DFT results

## Ce1 Pd1 Sb2 (P4/nmm), (100) facet, terminated by Ce1 Pd1 Sb2 over Ce1 Pd1 Sb2
r2SCAN results
mean of the two principal surface stresses (tension positive): 0.8 N/m